First-principles data

Compound  Space group  Case  Method  Remark  Total-energy difference E − E(ordered P4/mmm) [meV/atom]
Ca3PbSe4  Imma  -  WC  doubtful: it includes the strain energy of another functional's geometry  0.118
Pb1 Pt6 Ta1  Cmmm, #65  Cmmm order  BEEF-vdW  doubtful: it includes the strain energy of another functional's geometry  54.37